Simulation summary

compound  symmetry  case  theory  remark  bulk modulus [GPa]
Ti5W4Ir  P4/mmm  -  HSE06  -  217
NaInSbH  No. 186  -  PET-MAD-S 1.6 (machine-learned potential)  -  26
Ta2Ru4NiPt  No. 123  -  SevenNet-0 (machine-learned potential)  -  266
NiCo6Ag  P4/mmm  -  PBEsol  -  214
Nb4Mo  No. 166  -  PBEsol  -  200
Cr2TaHfC4  No. 10  -  MACE-MPA-0 (machine-learned potential)  not the ground state  279
Mn6N  No. 162  -  SevenNet-l3i5 (machine-learned potential)  -  112
Hf2Pd2GaBi  No. 115  -  r²SCAN  -  131
CdHgTe2  P4/mmm  -  MACE-MPA-0 (machine-learned potential)  -  42
SrCr7O12  Im-3  -  MACE-MPA-0 (machine-learned potential)  -  180
CdHfO3  R-3  on the lattice of CaHfO3  PBEsol  -  141
MgZn3S2Se2  No. 160  -  SevenNet-l3i5 (machine-learned potential)  -  60
TiCrIrZn  No. 216  -  PBEsol  -  195
Ag3LaAs2  P-3m1  -  PBEsol  -  91
CoZnAl2  No. 63  -  MACE-MPA-0 (machine-learned potential)  -  109
TaFe4Cd  No. 216  -  PBEsol  -  205
Rb4PtAs2  No. 166  -  LDA  -  22
C9Cl5N  P-1  -  rVV10  -  15
Na2HfTaO6  No. 123  -  MACE-MPA-0 (machine-learned potential)  -  157
CaCrCoC2  No. 119  -  r²SCAN  -  112
Li2HgSnSSe3  No. 8  -  PET-OMAD-S (machine-learned potential)  -  34
RuH3  No. 221  -  PBEsol  -  246
In3AlGa2As3Sb3  No. 157  -  PET-MAD-S 1.6 (machine-learned potential)  -  52
Hf2TiGeO8  No. 65  -  r²SCAN  -  239